We ran RPBE-D3//r2SCAN+rVV10 on O2 on α-cristobalite SiO2(101) with 2.4 trimethylsiloxy and 2.4 OH groups per nm² (coverage 0.61 per nm², reacted: CH3O2 (with CH3 from the surface, on Si)) (remark: not checked against measurements; one of several forms of this termination; other products may be lower) and found that its E_ads for reactive adsorption from the gas phase (negative if exothermic) is -1.67 eV. We ran r2SCAN on an In atom (bonded to 5 O; 3.93 Å from the defect) at interstitial H (charge -1; as H on metal; nearest metals Ga at 1.6 Å, In at 2.9 Å, Zn at 2.9 Å, In at 3.1 Å and Zn at 3.1 Å) in reduced-density amorphous InGaZnO4 (ρ = 4.75 g cm⁻³) (remark: not checked against measurements; a learned potential made the glass; the structure isn't a minimum in HSE06; usually not the lowest form at this charge; includes a lasting rearrangement of the glass; without the cell's charged background, about 0.2 eV higher per unit of positive charge; with the core hole its sign may differ) and found that its In 1s BE shift (initial state only) vs. mean In BE of the defect-free film is -0.45 eV and its initial-state In 1s core-level binding energy shift relative to the same atom in the defect-free structure is -0.01 eV. We ran r2SCAN on the V_C–P_Si pair in 4H-SiC (4H polytype, charge -1, on the C site with 4 Si at 1.89 Å and the Si site with 4 C at 1.89 to 1.90 Å, atom: Si with 3 C at 1.96 to 2.10 Å and 2 Si at 2.51 to 2.53 Å, 1.4 Å from the defect) (remark: the vacancy's electrons may be shared out unevenly) and found that its ground-state Bader charge of Si is 1.85 e and its defect-induced change in the Bader charge on silicon is -0.88 e. When the Langmuir–Hinshelwood step cyclo[CCH2CH2CH(O)CHCH2CH2CH](a) + O(a) → cyclo[CCH(O)CH2CH2CCHCH2CH2](a) + OH(a) over Rh(211) is calculated with optB88-vdW//rev-vdW-DF2 (remark: the same calculation in rev-vdW-DF2 missed its lab check), the transition-state energy relative to the separately adsorbed reactants is 1.63 eV. We ran r2SCAN on a Ga atom (bonded to 4 O; 2.78 Å from the defect) at interstitial H (charge +1; as a hydroxyl; nearest metals Ga at 2.4 Å, Ga at 2.5 Å, Ga at 2.8 Å, Ga at 3.3 Å and Ga at 3.3 Å) in amorphous Ga2O3 (a-Ga2O3) (remark: not checked against measurements; a learned potential made the glass; includes a lasting rearrangement of the glass; without the cell's charged background, about 0.2 eV higher per unit of positive charge; with the core hole its sign may differ) and found that its Ga 1s BE shift (initial state only) vs. mean Ga BE of the defect-free film is 0.14 eV and its initial-state Ga 1s core-level binding energy shift relative to the same atom in the defect-free structure is 0.15 eV. When a freestanding 0.68-nm-thick (110)-oriented thin film of MoSi2 in I4/mmm (3 layers of atoms, upper face decorated with ordered nitrogen adatoms at an areal density of 5.6 nm⁻²) is calculated with PBEsol on rescaled r2SCAN geometries (remark: not checked against measurements), the surface binding energy per adsorbed N atom with respect to ½ N2 (negative if favourable, not ZPE-corrected) is -0.70 eV. When an intermediate in the gas-phase ligand metathesis TiF4 + AlI3 → TiF3I + AlFI2 (spin singlet, original and newly formed bonds coexisting) is calculated with r2SCAN-D4//ωB97X-D3(BJ) (remark: not checked against measurements), the enthalpy change from the free reactants at 298 K is -65.8 kJ/mol. When the etch step (*Si)3SiF + NH3(g) → (*Si)3Si(NH2) + HF(g) (NH3 replacing F) on Si(111):F (1 F per top Si) (1.15 nm² supercell) is calculated with transition-state theory on RPBE//r2SCAN+rVV10 (remark: r2SCAN+rVV10 missed its lab check on barriers; the products lie above the transition state), the log₁₀[r(1 Torr, 25 °C)/s⁻¹] for reaction from the gas phase (r per free site) is -11.4, the log₁₀[r(1 Torr, 250 °C)/s⁻¹] for reaction from the gas phase (r per free site) is -5.9 and the log₁₀[r(1 Torr, 600 °C)/s⁻¹] for reaction from the gas phase (r per free site) is -2.9.